Simulation summary

Within DFT (r2SCAN), the (001) surface of Pt8Ni (I4/mmm) (3.9 Å film) is found to have a specific surface energy of 2.12 J m-2.
Within LAK, the (010) surface of Al2BAs3 (Imm2) (22.8 Å film) (remark: doubtful: it includes the strain energy of another functional's geometry) is found to have a specific surface energy of 1.12 J m-2.